DFT results

formula, space group, system, functional, remark, enthalpy of formation [eV/atom], experimental value
Th2HfO3I6, Cm, -, SCAN, doubtful: it includes the strain energy of another functional's geometry, -2.36, -
Ru4ZrSi3, P4/mmm, -, r2SCAN+rVV10, -, -0.73, -
HfGe, P63/mmc, NiAs-type starting geometry, r2SCAN-L, -, -0.53, -
Zr4TiHfN6, P3m1, -, HSE06 hybrid DFT, doubtful: it includes the strain energy of another functional's geometry, -1.81, -
Ga4Au4ZrHfBa2, Imm2, -, BEEF-vdW, -, -0.57, -
AgCuZrMg, F-43m, -, GGA-PBEsol, -, -0.15, -
Al3Zn2NiY3, P-62m, -, MACE-MPA-0 (machine-learned potential), -, -0.54, -
In3Ag4Cu, P-6m2, -, r2SCAN+SOC, -, 0.11, -
SnTa, P6/mmm, -, PET-OMat-S (machine-learned potential), -, 0.04, -
SnZn2AuSr, I4mm, -, vdW-DF-C09, -, -0.42, -
Cr2PbI6, C2/m, -, r2SCAN+rVV10, -, -0.87, -
WNbSbP, Imm2, -, PET-OMat-S (machine-learned potential), -, -0.17, -
ZrMoIr6, P4/mmm, -, GGA-PBEsol, -, -0.54, -
RuPt2, I4/mmm, -, GAM, -, 0.20, -
Ag2Na3F4Br, Cm, -, r2SCAN+D3(BJ), -, -1.99, -
SnGeSTe, R3m, -, MACE-MPA-0 (machine-learned potential), -, -0.24, -
FeAgNaBr4, P2/m, -, r2SCAN meta-GGA, -, -1.04, -
YLaRb2Te4, P2/m, -, DFT-LDA, -, -1.44, -
scheelite VLuO4, -, -, BEEF-vdW, -, -3.01, -
Zr4Hf4SiGe3, I4mm, -, TM, doubtful: it includes the strain energy of another functional's geometry, -0.73, -
IrHf, P4/mmm, -, GGA-PBEsol, -, -0.85, IrHf (phase not stated): formation enthalpy -196.1 kJ/mol (crystal structure not reported)
LaNa2CsCl6, R3, -, HSE06 hybrid DFT, -, -2.22, -
RhFe2Mn, I4/mmm, -, MACE-MPA-0 (machine-learned potential), -, 0.00, -
NbTaLi2O4, P-3m1, "SL with (m, n) = (2, 2)", r2SCAN meta-GGA, -, -2.65, -